Computed values

Compound  Space group  System  Method  Remark  Result
free-standing rutile (P42/mnm) SnO2(110) slab with 4 cation layers  -  bare  r2SCAN+rVV10  not checked against measurements  layer-averaged cation Bader charge (cation layer 1 from the surface, mean of top and bottom) 2.52 e; layer-averaged cation Bader charge (cation layer 2 from the surface, mean of top and bottom) 2.60 e
gas-phase reaction Y(iPr-fmd)3 + HF → YF(iPr-fmd)2 + HiPr-fmd  -  iPr-fmd: N,N'-diisopropylformamidinato  r2SCAN-D4//PBE0-D3(BJ)  not checked against measurements  reaction enthalpy change, ΔH_rxn (298 K) -30.9 kJ/mol
interstitial H in amorphous In-Ga-Zn-O with an In:Ga:Zn atomic ratio of 2:2:1  -  168-atom sample no. 6, Fermi level at the conduction band minimum, against ½H2  DD-PBE0  a learned potential made the glass; the activation energy is too high, to judge by measurements; corrected for the glass's own relaxation  ΔEf(min) + ΔEm(long-range) for charge state +1 0.56 eV
Si2 Ti1  Fddd, no. 70  self-supporting film (orientation (001), thickness 1.07 nm), with a the shortest axis and c the longest, 5 atomic layers, with 5.1 F atoms/nm² adsorbed in an ordered layer on the top face, 300 K, current along [100]  PBEsol on rescaled r2SCAN geometries  not checked against measurements  ballistic Landauer conductance per unit width at μ − EF = -0.2 eV 6.86 G₀/nm; ballistic Landauer conductance per unit width at μ − EF = -0.1 eV 5.81 G₀/nm; ballistic Landauer conductance per unit width at μ − EF = +0.1 eV 5.70 G₀/nm; ballistic Landauer conductance per unit width at μ − EF = +0.2 eV 6.79 G₀/nm
one F atom replacing one O atom in amorphous In-Ga-Zn oxide (In:Ga:Zn atomic ratio 2:1:1)  -  at an O site originally bonded to Ga at 1.87 Å, In at 2.05 Å, In at 2.14 Å  DD-PBE0  a learned potential made the glass; not checked against measurements; one site in one model  O vacancy filling energy relative to ½F2 (q = 0 empty, q = +1 filled, EF at the CBM, negative if exothermic) -3.63 eV; O vacancy filling energy relative to ½F2 (q = +2 empty, q = +1 filled, EF at the CBM, negative if exothermic) -5.36 eV
diamond (C)  -  mercury substitutional, in its lowest form at each charge  HSE06  the spin is unsure  relaxation volume of the defect with charge 0 16.5 Å³; lowest (most negative or least positive) strain derivative of the formation energy among defect orientations, (001) biaxial tension, q = 0 -914 meV/%; upper bound over defect orientations of the formation energy change per unit tensile biaxial strain in the (001) plane, defect charge 0 -823 meV/%; strain derivative of the defect formation energy for uniaxial stress along [110] (tensile strain positive), charge state 0, minimum over defect orientations -533 meV/%; highest slope of formation energy vs. tensile strain among defect orientations, uniaxial stress along [110], charge 0 -373 meV/%
gaseous Ta(NEtMe)  -  name: (ethylmethylamido)tantalum  binary-encounter-Bethe (BEB) theory on Hartree-Fock orbitals with an ωB97M-V threshold  not checked against measurements; its ionization threshold is unsure; Hartree-Fock's electronic state may differ from DFT's  total ionisation cross section σ_ion for 8 eV electrons 0.508 Å²; total ionisation cross section σ_ion for 10 eV electrons 1.78 Å²; total ionisation cross section σ_ion for 12 eV electrons 3.13 Å²; total ionisation cross section σ_ion for 15 eV electrons 5.03 Å²; total ionisation cross section σ_ion for 20 eV electrons 8.45 Å²; total ionisation cross section σ_ion for 30 eV electrons 12.9 Å²
OH-terminated amorphous InGaZnO4 (6.9 OH nm⁻²)  -  surface Zn atom (bonded to 4 O; 2.6 Å below the adsorbate-free surface's top heavy atom; one of 2 alike) beside reacted SiMe3Cl (split into C3H9Si (on O) and Cl (on In)), coverage 0.86 per nm²  r2SCAN ΔSCF on r2SCAN+rVV10 geometries  its lab check passed, but had no case like this; one small patch, and a learned potential made the glass; the surface is metastable, as it has a lower form; other products may be lower  Zn 2p3/2 relative binding energy (substrate line set to zero) 0.27 eV; initial-state Zn 2p3/2 chemical shift referenced to the substrate signal 0.16 eV; Zn 2p3/2 core-level shift from the substrate line (final-state part only) 0.11 eV
porous low-k organosilicate glass (SiCOH) with two methyl groups per three Si atoms (simulated as Si27C18O45H54)  -  reaction Si-CH3 + HCl → Si-Cl + CH4 of one molecule with one Si-CH3 bond, at one 1.84 Å bond picked for a low product, with the attacked Si bonded to 3 O and 1 C, and the leaving C to 3 H and 1 Si at angles of 110°, 111° and 111° to the bond, in the product  r2SCAN+rVV10  the glass is a bond-switching model  partial charge of the attacked silicon from Bader analysis 3.21 e; AIM charge on the chlorine atom from the reactant molecule -0.78 e
Au  Fm-3m, no. 225  titanium on a gold site at a coherent twin boundary (CTB) on (111)  PBEsol on r2SCAN geometries  not checked against measurements  E_seg at the site nearest the fault plane, negative for binding 0.071 eV; E_seg at the most stable site near the fault, negative for binding 0.018 eV
Ir self-diffusion in bulk fcc Ir  -  -  RPBE  the same calculation in r2SCAN missed its lab check  activation enthalpy of diffusion, including any defect formation enthalpy 4.07 eV
antipolar orthorhombic (Pbca) ZrO2 with Y on 12.5% of the cation sites and compensating vacancies on 3.12% of the O sites, with the dopants filling adjacent cation planes in turn, normal to the polar phase's b axis  -  stress-free, Zr28Y4O62 cell  r2SCAN+rVV10  -  effective CN of Y 6.5; average first-shell bond length of Y 2.275 Å; effective CN of Zr 6.6; average first-shell bond length of Zr 2.145 Å; effective CN of O 3.4; average first-shell bond length of O 2.154 Å
Mg1 O1  Fm-3m, no. 225  primary Mg recoil, bonded to 6 O, 184-atom cell at 0 K, kicked along [-0.1 0.11 -1], 8° from pointing at a bonded neighbour, on a line that passes 0.3 Å from the O atom 2.1 Å ahead, one trajectory after a recoil of 97.2 eV  HSE06 on r2SCAN geometries  not checked against measurements  trajectory maximum of E_pot − E_pot(perfect crystal) 66.36 eV
HfO2:(Al,Ta) in the polar Pca2₁ phase, on 6.25% and 6.25% of cation sites respectively  -  stress-free, one quasi-random Hf28Al2Ta2O64 cell, uniform polarization reversal through the tetragonal structure  r2SCAN+rVV10  the tetragonal structure is distorted  volume per cation site (TS) 33.23 Å³; calculated band gap Eg (at the transition state) 4.34 eV
aqueous hydrolysis of the germanium model compound GeF3-GeH3 at the Ge-Ge bond  -  3 further explicit waters, in pure water, a second alternative to the lowest path found, associative path  r2SCAN-D4/SMD//B3LYP-D4  this method missed its lab check; rough, as a constrained structure stands in for a saddle; ωB97M-V's barriers for Ge and SiGe are far above those from measured etch rates  effective activation Gibbs energy at 25 °C (maximum rise above the lowest preceding minimum, reactants included) 168.2 kJ/mol
gaseous MoCpCl(CO)3  -  name: tricarbonylchloro(cyclopentadienyl)molybdenum  ωB97M-V//ωB97X-D3(BJ)  -  Mo 4d component of the MO emptied upon vertical ionization 58 %; C 2p component of the MO emptied upon vertical ionization 15 %; O 2p component of the MO emptied upon vertical ionization 14 %; Cl 3p component of the MO emptied upon vertical ionization 8 %; r.m.s. radius of the orbital that loses an electron on vertical ionisation 1.9 Å